formula, space group, theory, result
BaLa4As2Se2S, "I4/mmm, #139", r2SCAN+rVV10, surface energy of the lowest termination of the easiest face 0.52 J/m²
CsRh2In2, "P4/nmm, #129", r2SCAN+rVV10, surface energy of the lowest termination of the easiest face 0.12 J/m²; work function of the lowest termination of the easiest face 1.61 eV
La3As2Se, Immm, DFT-PBEsol, surface energy of the lowest termination of the easiest face 0.65 J/m²; work function of the lowest termination of the easiest face 2.96 eV
Hf9N10H2, "P-1, #2", DFT (r2SCAN), surface energy of the lowest termination of the easiest face 0.74 J/m²